## amorphous InGaZnO4 (cooled at 270 K/ps), O atom (bonded to 2 In, 1 Ga and 1 Zn at 1.84 to 2.30 Å), defect-free, quenched sample 2
r²SCAN with semicore states results
remark: such values missed their lab check; a learned potential made the glass
¹⁷O quadrupolar coupling constant C_Q: -3.05 MHz

## orthorhombic SrAu<sub>3</sub>Al<sub>2</sub> (space group Pnma, No. 62), r2SCAN-relaxed structure, b < c < a
r²SCAN+SOC results
Sharvin conductance per unit area through the (001) plane: 0.273 ×10¹⁵ S/m²
Sharvin conductance per unit area through the (100) plane: 0.249 ×10¹⁵ S/m²
Sharvin conductance per unit area through the (010) plane: 0.285 ×10¹⁵ S/m²
Sharvin conductance per unit area through the (110) plane: 0.280 ×10¹⁵ S/m²
Sharvin conductance per unit area through the (101) plane: 0.268 ×10¹⁵ S/m²
Sharvin conductance per unit area through the (011) plane: 0.290 ×10¹⁵ S/m²

## Al(Me-amd)(CH3)2 adsorbed on Ru(10-11), Me-amd: N,N'-dimethylacetamidinate
rev-vdW-DF2 results
remark: some starts fell apart, so it may be short-lived
Al–N bond distance in the adsorbate: 1.98 Å
longest intra-adsorbate C-N bond length: 1.48 Å
intramolecular C–C bond length of the adsorbed species: 1.51 Å

## isolated system of one neutral cadmium atom and one neutral thallium atom, lowest-energy state found, zero impact parameter, as a function of c.m. collision energy
scalar-relativistic Hartree-Fock results
remark: not checked against measurements; lacks spin-orbit coupling, which matters here
r<sub>min</sub> at 1 eV: 2.499 Å
r<sub>min</sub> at 3 eV: 2.196 Å
r<sub>min</sub> at 10 eV: 1.870 Å
r<sub>min</sub> at 30 eV: 1.584 Å
r<sub>min</sub> at 100 eV: 1.292 Å

## orthorhombic LaAu (space group Cmcm, No. 63), DFT-r2SCAN optimised structure, a<sub>0</sub> < c<sub>0</sub> < b<sub>0</sub>
LAK + Boltzmann transport with a constant mean free path results
remark: the same calculation in r2SCAN missed its lab check; the mean Hall coefficient's sign depends on the scattering that is assumed
ordinary low-field Hall coefficient R<sub>H</sub> for B ∥ a at 295 K (negative for electrons): 1.15 ×10⁻¹⁰ m³/C
ordinary R<sub>H</sub> at 295 K (H ∥ b, low-field limit, negative if electron-like): 0.278 ×10⁻¹⁰ m³/C
ordinary weak-field Hall coefficient at 295 K with the field along the c axis (negative for electron-like carriers): 1.86 ×10⁻¹⁰ m³/C
ordinary Hall effect (OHE) coefficient averaged over orientations at 295 K (weak field, negative for electrons): 1.10 ×10⁻¹⁰ m³/C

## Si(111), with one H on each top Si atom, C atom (in C5H3F6O2; bonded to 2 C and O) of reacted hexafluoroacetylacetone (enol) (turned into C5H3F6O2 (with H from the slab, on Si)), coverage 0.87 per nm²
PBEsol ΔSCF on r²SCAN+rVV10 geometries results
remark: its lab check passed, but had no case like this; other products may be lower
C 1s core-level binding energy (CLBE, from the surface's pre-adsorption vacuum level, aligned to one measured peak): 291.59 eV

## the gas-phase dissociative ionization e⁻ + GeCl3(O2CH) → GeCl2(O2CH)⁺ + Cl + 2 e⁻
ωB97M-V//ωB97X-D3(BJ) results
remark: not checked against measurements
thermodynamic energy threshold E<sub>thr</sub> at 0 K: 11.35 eV

## aqueous hydrolysis of the silicon model compound SiH<sub>2</sub>(OH)-Si(OH)<sub>3</sub> at the Si-Si bond, associative pathway in pure water, 3 extra explicit H2O
DLPNO-CCSD(T)/CBS//B3LYP-D4 plus ωB97M-V/SMD solvation results
remark: this method missed its lab check; the change with temperature is unreliable
base-10 logarithm of the per-bond Eyring rate (s⁻¹) in neat water at 80 °C: -7.9
base-10 logarithm of the per-bond Eyring rate (s⁻¹) in neat water at 160 °C: -5.8

## gaseous PbF2⁻, doublet, anion of: lead difluoride
ωB97X-D3(BJ) results
center–ligand internuclear distance R(Pb–F): 2.141 Å
F-Pb-F bond angle: 97 deg

## HBr adsorbed on the clean RuAl(110) surface, coverage 1.00 per nm², reacted: split into Br (on Al and Ru) and H (on Ru), 1 Br-H bond opened
vdW-DF2 results
remark: the same calculation in r2SCAN+rVV10 missed its lab check; other products may be lower
E<sub>ads</sub> for reactive adsorption from the gas phase (negative if exothermic): -1.83 eV

## pristine Mo(110), reaction [C4H9O3P]H* + HfCl4 → [C4H9O3P]HfCl3* + HCl at a full inhibitor layer of butylphosphonic acid (bound by BuPO3H2 → PC4H10O3* + ½ H2; 5.9 per nm²), less one molecule per cell,, surface cell area 1.54 nm², p = 10 Pa
transition-state theory on optB88-vdW//r²SCAN+rVV10 results
remark: not checked against measurements; a higher saddle may lie on the way; a lower path may exist; the reference layer relaxed to a lower form; with estimated vibrations
log10(net TOF / s⁻¹) at 150 °C, without competing reactions: -23.3
log10(net TOF / s⁻¹) at 250 °C, without competing reactions: -18.9
log10(net TOF / s⁻¹) at 350 °C, without competing reactions: -15.9

## *SiF<sub>3</sub>I → *SiF<sub>2</sub>I + *F on C54-TiSi<sub>2</sub>(111) (Si-terminated)
optB88-vdW//rev-vdW-DF2 results
remark: not checked against measurements
surface reaction energy ΔE, each adsorbate in its own cell: -0.32 eV

## HfSiO4 (space group I41/amd), interstitial H next to interstitial H, charge 0, atom: O with 1 Si at 1.63 Å and 2 Hf at 2.14 to 2.24 Å, 2.2 Å from the defect
HSE06 ΔSCF on r²SCAN geometries results
remark: such values missed their lab check
O 1s core-level shift relative to the perfect crystal: 0.15 eV

## dissociative attachment process e + HfH<sub>2</sub> → H + HfH⁻ in the gas phase
B2GP-PLYP-D3(BJ)//ωB97X-D3(BJ) results
remark: not checked against measurements
thermodynamic energy threshold E<sub>thr</sub> at 0 K: 2.58 eV

## amorphous Al2O3 with 7.2 OH per nm², butanal adsorbed, 1.11 nm² cell
rev-vdW-DF2//r²SCAN+rVV10 results
remark: not checked against measurements; includes a surface proton's move; one patch of a glass that a learned potential made; the slab has a lower form
adsorption energy of the intact molecule, negative when bound: -1.04 eV

## gaseous BH3(py), py: pyridine
PBE0-D3(BJ) results
permanent electric dipole moment: 6.50 D
HOMO energy, E<sub>HOMO</sub>: -7.32 eV
computed energy difference between the LUMO and the HOMO: 5.35 eV
zero-point vibrational energy (ZPVE): 319.9 kJ/mol
S°(298 K): 331 J/(mol K)
harmonic wavenumber of the strongest infrared band: 2476 1/cm